Computed values

With r2SCAN+rVV10, we obtain for BCl3* on bixbyite Y2O3(111) fluorinated to 9.3 F per nm² (molecularly adsorbed at 0.52 per nm²) (remark: one of several forms of this termination) a net atoms-in-molecules (Bader) charge on the adsorbate of 0.00 e and an adsorption-induced vacuum level shift of 0.59 eV. With rev-vdW-DF2, we obtain for CuI on aluminum-terminated θ-CuAl2(001) precovered with 15.7 Al atoms per square nanometre (surface cell area 1.46 nm²) (remark: the surface itself rearranges; it may split as it lands) a net QTAIM charge on the adsorbate of -1.92 e, a change in surface work function after adsorption of 0.16 eV and a highest harmonic vibrational frequency of the adsorbate of 169 cm-1. With rev-vdW-DF2, we obtain for CH2OH adsorbed on Ir(211) precovered with 1.6 (Cp) per nm² (1.82 nm² cell) a net QTAIM charge on the adsorbate of -0.12 e, a change in surface work function after adsorption of -0.11 eV and a highest harmonic vibrational frequency of the adsorbate of 3333 cm-1. Calculations on CH2CCH on the Al-terminated (10-11) surface of Ni2Al3 with rev-vdW-DF2 yield a net QTAIM charge on the adsorbate of -2.36 e, a ΔΦ upon adsorption (1 adsorbate per 1.21 nm²) of -0.04 eV and a highest harmonic vibrational frequency of the adsorbate of 3044 cm-1. Calculations on Al(CH3)2Cl2 on the Al-terminated (100) surface of NiAl with rev-vdW-DF2 (remark: some starts fell apart, so it may be short-lived) yield a net QTAIM charge on the adsorbate of -0.98 e, a ΔΦ upon adsorption (1 adsorbate per 1.0 nm²) of -0.10 eV and a highest harmonic vibrational frequency of the adsorbate of 3012 cm-1. Calculations on O3/Rh(211) precovered with hfac at a density of 1.7 nm⁻² (1.78 nm² cell, hfac: hexafluoroacetylacetonate) with rev-vdW-DF2 (remark: it may split as it lands; the layer has a lower arrangement that the search missed; the search may have missed a lower arrangement of the layer) yield a net QTAIM charge on the adsorbate of -0.63 e, a change in surface work function after adsorption of 0.12 eV and a highest harmonic vibrational frequency of the adsorbate of 803 cm-1. Calculations on Si2H6 on the (321) surface of molybdenum precovered with 5.4 silicon atoms per nm² (surface cell area 1.11 nm²) with rev-vdW-DF2 (remark: an adsorbate has partly split; it may split as it lands) yield a net QTAIM charge on the adsorbate of -0.68 e, a change in surface work function after adsorption of -0.04 eV and a highest harmonic vibrational frequency of the adsorbate of 2107 cm-1. With r2SCAN+rVV10, we obtain for N2 adsorption on Si(100)-2×1 with a single F on each atom of every dimer (molecularly adsorbed at 0.85 per nm²) a net atoms-in-molecules (Bader) charge on the adsorbate of 0.00 e and an adsorption-induced vacuum level shift of -0.03 eV.